First-principles data

Formula  Space group  Case  Method  Result  measured
TiHf2Si6  C222  on the lattice of TiTa2Si6  DFT (LDA)  mean density of states in a window of roughly ±0.2 eV centred on EF 0.363 states/eV per atom  -
ordered W0.5Mo0.5S2  P-6m2, #187  at 3 GPa  PET-OMAD-S+D3(BJ) (machine-learned potential)  mean atomic volume 15.8 Å3/atom  -
cesium sodium lanthanum chloride (Cs2NaLaCl6)  P4/mmm, #123  at 8 GPa  TPSS  calculated E_gap 4.01 eV  -
AgAl  P-6m2, #187  under biaxial strain of +1.6% in the (0001) plane  DFT-PBEsol  mean density of states in a window of roughly ±0.2 eV centred on EF 0.251 states/eV per atom; average band velocity magnitude at EF 9.665 10⁵ m/s; strain energy Es 4.766 meV atom⁻¹; mean in-plane stress (negative in compression) 2.775 GPa  -
fluorite-type lead(II) fluoride  -  under biaxial strain of -2.4% in the (001) plane  HSE06@PBE  calculated E_gap 5.55 eV  unstrained PbF2 (CaF2 type, Fm-3m): band gap 5.0 eV (approximate)
TiWO5  Pmn21, #31  under biaxial strain of +0.5% in the (010) plane  DFT-PBEsol  largest W–ligand distance in the first coordination shell 2.081 Å; εzz (z normal to the (010) plane) -0.288 %  -
Na2TiMoO6  R3, #146  under biaxial strain of +3% in the (0001) plane  DFT-PBEsol  a 5.556 Å; unit-cell edge length c 13.19 Å; theoretical density 4.037 g/cm³; mean NN distance 1.965 Å; minimum first-shell distance around Na 2.514 Å; largest Na–ligand distance in the first coordination shell 2.570 Å  -
ScZr3Si4  Imm2, #44  under biaxial strain of +1% in the (001) plane  DFT-PBE  a 3.839 Å; lattice constant b 7.576 Å; unit-cell edge length c 9.916 Å; theoretical density 4.962 g/cm³; mean NN distance 2.610 Å; minimum first-shell distance around Sc 2.737 Å  -